According to HSE06 ΔSCF on r2SCAN+rVV10 geometries, a surface Hf atom (bonded to 3 O and 3 F, and to O of the adsorbate; 2.7 Å below the adsorbate-free surface's top heavy atom) beside intact adsorbed EtOH on a-HfO2 (6.7 F/nm²) (θ = 0.84 nm⁻²) (remark: its lab check passed, but had no case like this; one small patch, and a learned potential made the glass; the surface is metastable, as it has a lower form; a bond of the surface opens; less sure for a transition metal in a compound) has a hafnium 4f7/2 core-electron binding energy shift (ΔCEBE) from the same level in the substrate of 0.71 eV.